Computed values

PET-MAD-S 1.6 (machine-learned potential) gives Ge2SnS2Te (P3m1) (remark: without LO-TO splitting) an ω_max(Γ) of 263 cm^-1.
rVV10 predicts that C4H10O (P1) (remark: without LO-TO splitting) has an ω_max(Γ) of 3296 cm^-1.
SevenNet-0 (machine-learned potential) predicts that Ti5VC6 (C2/m) (remark: without LO-TO splitting) has an ω_max(Γ) of 702 cm^-1.
EAM (force field) gives CoPtNi2 (I-4m2) (remark: without LO-TO splitting) an ω_max(Γ) of 283 cm^-1.
vdW-DF-C09 gives Li2SnTe3 (Imm2) (remark: without LO-TO splitting) an ω_max(Γ) of 364 cm^-1.
PET-OMAD-S (machine-learned potential) gives Mg3La4Ge (P4/mmm) (remark: without LO-TO splitting) an ω_max(Γ) of 189 cm^-1.
PET-MAD-S 1.6+D3(BJ) (machine-learned potential) predicts that C26H26Cl2N2S3 (P-1) (remark: without LO-TO splitting) has an ω_max(Γ) of 3193 cm^-1.
GGA-PBEsol predicts that Cs2LuScS4 (R-3m) (remark: without LO-TO splitting) has an ω_max(Γ) of 332 cm^-1.
SevenNet-0 (machine-learned potential) gives Nb6Mo5Ni (Immm) (remark: without LO-TO splitting) an ω_max(Γ) of 213 cm^-1.
SevenNet-0 (machine-learned potential) predicts that LaYO2Te (I4mm) (remark: without LO-TO splitting) has an ω_max(Γ) of 405 cm^-1.
PET-MAD-S 1.6+D3(BJ) (machine-learned potential) predicts that C5H5FAtN (P21/m) (remark: without LO-TO splitting) has an ω_max(Γ) of 3215 cm^-1.
GGA-PBEsol gives FeNi2S4 (C2/m) (remark: without LO-TO splitting) an ω_max(Γ) of 400 cm^-1.
GGA-PBEsol predicts that MgCu2SiS2Se2 (C2) (remark: without LO-TO splitting) has an ω_max(Γ) of 481 cm^-1.
PET-OMat-S (machine-learned potential) gives IrCoZnGa (F-43m) (remark: without LO-TO splitting) an ω_max(Γ) of 218 cm^-1.
MACE-MPA-0 (machine-learned potential) predicts that ZnCoC4N4Se4 (I-4) (remark: without LO-TO splitting) has an ω_max(Γ) of 2140 cm^-1.
rVV10 predicts that C4H6S (C2/c) (remark: without LO-TO splitting) has an ω_max(Γ) of 3054 cm^-1.
GGA-PBEsol gives Sc4GaN5 (I-4m2) (remark: without LO-TO splitting) an ω_max(Γ) of 696 cm^-1.
MACE-MPA-0 (machine-learned potential) gives Pb5SSeTe3 (R3m) (remark: doubtful: it relaxed to a cell whose proportions differ from the given one's by over 8%; without LO-TO splitting) an ω_max(Γ) of 177 cm^-1.
PET-OMat-S (machine-learned potential) gives Nb6FeRh (Pm-3) (remark: without LO-TO splitting) an ω_max(Γ) of 294 cm^-1.
PET-OMAD-S (machine-learned potential) predicts that Cd2Al3GaTe8 (C2) (remark: without LO-TO splitting) has an ω_max(Γ) of 335 cm^-1.
PET-OMat-S (machine-learned potential) gives W2PtCo2Si4 (P3m1) (remark: without LO-TO splitting) an ω_max(Γ) of 353 cm^-1.
MACE-MPA-0 (machine-learned potential) predicts that FeBiO4 (I41/a) (remark: doubtful: this method may have relaxed the cell to another structure than the given one; without LO-TO splitting) has an ω_max(Γ) of 571 cm^-1.
rVV10 predicts that SrPbCl6 (R-3m) (remark: without LO-TO splitting) has an ω_max(Γ) of 258 cm^-1.
MACE-MPA-0 (machine-learned potential) predicts that Fe4PtAl5 (P4/mmm) (remark: without LO-TO splitting) has an ω_max(Γ) of 344 cm^-1.
PET-OMat-S+D3(BJ) (machine-learned potential) predicts that MgPbZn2Se2S2 (Cm) (remark: without LO-TO splitting) has an ω_max(Γ) of 331 cm^-1.
SevenNet-0 (machine-learned potential) gives FePd3Ni2 (Cmmm) (remark: without LO-TO splitting) an ω_max(Γ) of 195 cm^-1.
GGA-PBEsol predicts that TiNbInC (P-3m1) (remark: without LO-TO splitting) has an ω_max(Γ) of 659 cm^-1.
PET-MAD-S 1.6 (machine-learned potential) gives TaW2Al5 (P4/mmm) (remark: without LO-TO splitting) an ω_max(Γ) of 351 cm^-1.
PET-OMat-S (machine-learned potential) gives Au2InBi2 (P63/mmc) (remark: without LO-TO splitting) an ω_max(Γ) of 135 cm^-1.
SevenNet-0 (machine-learned potential) predicts that NdCuO3 (Pm-3m) (remark: without LO-TO splitting) has an ω_max(Γ) of 587 cm^-1.
SevenNet-0 (machine-learned potential) gives La2NiP (Pnma) (remark: without LO-TO splitting) an ω_max(Γ) of 263 cm^-1.
MACE-MPA-0 (machine-learned potential) gives Ba2Cu2ZnO2S2 (I4/mmm) (remark: without LO-TO splitting) an ω_max(Γ) of 452 cm^-1.